First-principles data

We ran OFR2 on Fe₃Ni₃Pt₈In₂ in Fmm2, no. 42 and found that its density of states within about 0.4 eV of the Fermi level is 0.689 states/eV per atom, its spin polarisation near the Fermi level is -40.42 % and its largest spin moment on one atom is 3.191 μB.
We ran r2SCAN on the (010) surface of Ni3Te2Se4 in C2/m (3.7 Å film) and found that its density of states within about 0.2 eV of the Fermi level is 0.722 states/eV per atom.
We ran HSE06 on a (110) slab of LaAuSn in F-43m, no. 216 (d_slab = 9.7 Å) and found that its electron affinity is 3.17 eV.
We ran LDA on a sheet of AsSeCl and found that its electron affinity is 4.88 eV.
We ran HISS on ordered Hf₀.₅Ti₂.₅Rh₄In in P2/m, no. 10 (remark: doubtful: it includes the strain energy of another functional's geometry) and found that its energy of mixing from Hf3Rh4In and Ti3Rh4In in the R-3m structure is 12.8 meV/atom.
When V₃Au₂ in I4/mmm, no. 139 is calculated with PET-MAD-S 1.6 (machine-learned potential) (remark: without LO-TO splitting), the highest zone-center phonon frequency is 319 cm-1.
We ran rVV10 on HfSe₂ (hafnium diselenide) in C2/m, no. 12 and found that its bulk modulus is 35 GPa.
We ran HSE12 on a substitutional cesium impurity at the rubidium site (Cs_Rb) in ordered Rb₀.₅K₀.₅C in Pnma, no. 62 (1 of 8 replaced) and found that its calculated widest gap near the Fermi level is 5.391 eV and its calculated gap between filled and empty levels is 5.391 eV.
When V₁₆ON in Cmmm, no. 65 is calculated with GAM, the volume is 12.7 Å³/atom.
When Sc₄GeO₈ in C2/m, no. 12 is calculated with HSEsol, the calculated band gap is 5.13 eV.
When Ti₃Fe₅RuSi₃ in Imm2, no. 44 is calculated with r2SCAN, the bulk modulus is 252 GPa.
When Ti₃CrRu₄ in P4/mmm, no. 123 is calculated with r2SCAN, the density of states within about 0.4 eV of the Fermi level is 0.523 states/eV per atom, the spin polarisation near the Fermi level is 61.21 % and the largest spin moment on one atom is 2.599 μB.
When AgCd2BSe4 in I-4 is calculated with PBEsol, the bulk modulus is 65 GPa.
When a substitutional tin impurity at the iridium site (Sn_Ir) in Hf₂ZrIrN in Cmcm, no. 63 (1 of 6 replaced) is calculated with PBEsol, the substitution energy is 1.43 eV.
We ran PET-MAD-S 1.6 (machine-learned potential) on ordered Rb₀.₅K₀.₅Cl₂ in P-1, no. 2 and found that its volume is 34.1 Å³/atom.
We ran r2SCAN on a (110) slab of PbFe₂SnO₆ in Pmn2₁, no. 31 (d_slab = 8.9 Å) (remark: not the ground state; doubtful: it includes the strain energy of another functional's geometry) and found that its surface energy is 0.83 J/m2.